Calculated properties

With r2SCAN meta-GGA, we obtain for W in place of Ni at the Σ = 5 (210) symmetric tilt grain boundary (tilt axis [001]) in fluorite NiSi₂ (substituting for Ni 3.0 Å from the boundary plane, one solute atom per 1.30 nm²) (remark: not checked against measurements) a segregation energy from a substitutional site in bulk NiSi2 (negative if bound) of 0.06 eV. With r2SCAN meta-GGA, we obtain for S substituting for Ni at the metastable form of the coincidence interface of Si-terminated NiSi2(111) with N-terminated TiN(111) (substituting for Ni 1.7 Å from the interface plane, one solute atom per 0.88 nm², matched at 7:12 surface cells, rotated by 10.9°, TiN strained by -2.8% and -2.8%) (remark: not checked against measurements; an idealized interface, with no sites tried inside the TiN; the clean interface may be only metastable) a segregation energy from a substitutional site in bulk NiSi2 (negative if bound) of -3.19 eV.